Computed values

With TASK, we obtain for interstitial O near the interface of amorphous ZrO2 on amorphous Al2O3 (5.3 Å into the amorphous ZrO2 from interface 1, bonded to 1 O + 2 Zr at charge +2, bonded to 3 Zr at charge -2) (remark: one site in one model; a metastable level in HSE06; the glass itself may hold the carrier; not converged with the cell's size; its depth differs with its charge; the same calculation in HSE06 missed its lab check) a thermodynamic transition level ε(-1/-2) relative to the valence band maximum of amorphous ZrO₂ of 0.21 eV.